DFT results

Pr2O2S in P-3m1 / r2SCAN meta-GGA / 5d orbital population per Pr atom (occupied states): 1.4 / Pr 5d-band center vs. VBM (occupied states): -2.39 eV / 2p orbital population per O atom (occupied states): 4.8 / O 2p-band center vs. VBM (occupied states): -2.09 eV / 3p orbital population per S atom (occupied states): 4.8 / S 3p-band center vs. VBM (occupied states): -1.15 eV
CePa8 in I4/mmm, no. 139 / r2SCAN meta-GGA / 5d orbital population per Ce atom (occupied states): 2.4 / centre of gravity of the occupied Ce 5d states with respect to the Fermi energy: -1.95 eV / 4f orbital population per Ce atom (occupied states): 1.1 / centre of gravity of the occupied Ce 4f states with respect to the Fermi energy: -0.81 eV / 6d orbital population per Pa atom (occupied states): 2.8 / centre of gravity of the occupied Pa 6d states with respect to the Fermi energy: -2.10 eV
Eu2(CN2)Br2 in C2/m, no. 12 / r2SCAN meta-GGA / 2p orbital population per N atom (occupied states): 3.9 / N 2p-band center vs. VBM (occupied states): -5.84 eV / 4p orbital population per Br atom (occupied states): 5.4 / Br 4p-band center vs. VBM (occupied states): -5.11 eV
ZnMnO3 in Pnma, no. 62 / r2SCAN+U / 3d orbital population per Zn atom (occupied states): 9.9 / Zn 3d-band center vs. VBM (occupied states): -4.83 eV / 3d orbital population per Mn atom (occupied states): 4.8 / Mn 3d-band center vs. VBM (occupied states): -4.15 eV / 2p orbital population per O atom (occupied states): 5.1 / O 2p-band center vs. VBM (occupied states): -3.18 eV
SrRh4As2 in P42/mnm, no. 136 / r2SCAN meta-GGA / 4d orbital population per Rh atom (occupied states): 8.3 / centre of gravity of the occupied Rh 4d states with respect to the Fermi energy: -2.63 eV / 4s orbital population per As atom (occupied states): 1.6 / centre of gravity of the occupied As 4s states with respect to the Fermi energy: -12.20 eV / 4p orbital population per As atom (occupied states): 3.6 / centre of gravity of the occupied As 4p states with respect to the Fermi energy: -4.55 eV
AuSn3P in P21/m, no. 11 / r2SCAN+rVV10 / 3p orbital population per P atom (occupied states): 3.6 / centre of gravity of the occupied P 3p states with respect to the Fermi energy: -3.36 eV
Fe2RuPt9 in P4/mmm, no. 123 / r2SCAN meta-GGA / 3d orbital population per Fe atom (occupied states): 6.3 / centre of gravity of the occupied Fe 3d states with respect to the Fermi energy: -4.24 eV / 4d orbital population per Ru atom (occupied states): 7.1 / centre of gravity of the occupied Ru 4d states with respect to the Fermi energy: -3.02 eV / 5d orbital population per Pt atom (occupied states): 9.0 / centre of gravity of the occupied Pt 5d states with respect to the Fermi energy: -3.72 eV
La5Pd2Ge5 in C2/m, no. 12 / r2SCAN meta-GGA / 5d orbital population per La atom (occupied states): 2.0 / centre of gravity of the occupied La 5d states with respect to the Fermi energy: -2.16 eV / 4f orbital population per La atom (occupied states): 0.2 / centre of gravity of the occupied La 4f states with respect to the Fermi energy: -1.35 eV / 4d orbital population per Pd atom (occupied states): 9.2 / centre of gravity of the occupied Pd 4d states with respect to the Fermi energy: -3.28 eV
SrCr2F6 in C2/m, no. 12 / r2SCAN+U / 3d orbital population per Cr atom (occupied states): 4.3 / Cr 3d-band center vs. VBM (occupied states): -1.64 eV / 2p orbital population per F atom (occupied states): 5.7 / F 2p-band center vs. VBM (occupied states): -5.98 eV
Na8Mn4O11 in P1, no. 1 / r2SCAN+U / 3d orbital population per Mn atom (occupied states): 4.9 / Mn 3d-band center vs. VBM (occupied states): -3.70 eV / 2p orbital population per O atom (occupied states): 5.1 / O 2p-band center vs. VBM (occupied states): -2.67 eV
Zr2IrAu in Amm2, no. 38 / r2SCAN meta-GGA / 4d orbital population per Zr atom (occupied states): 3.0 / centre of gravity of the occupied Zr 4d states with respect to the Fermi energy: -2.60 eV / 5d orbital population per Ir atom (occupied states): 8.0 / centre of gravity of the occupied Ir 5d states with respect to the Fermi energy: -2.97 eV / 5d orbital population per Au atom (occupied states): 9.4 / centre of gravity of the occupied Au 5d states with respect to the Fermi energy: -5.87 eV
ordered Hf0.5Zr0.5V2 in F222, no. 22 / r2SCAN meta-GGA / 5d orbital population per Hf atom (occupied states): 3.1 / centre of gravity of the occupied Hf 5d states with respect to the Fermi energy: -1.35 eV / 4d orbital population per Zr atom (occupied states): 3.2 / centre of gravity of the occupied Zr 4d states with respect to the Fermi energy: -1.35 eV / 3d orbital population per V atom (occupied states): 3.9 / centre of gravity of the occupied V 3d states with respect to the Fermi energy: -1.28 eV